{"compound": "strontium- and titanium-codoped wurtzite GaN, with 25% and 25% of cation sites occupied, respectively", "system": "stress-free, one quasi-random Ga24Sr12Ti12N48 cell", "method": "r2SCAN+rVV10", "mean in-plane Born effective charge of N (plane normal to c) [e]": -2.89, "Z*33(N), mean, with axis 3 along c [e]": -2.94}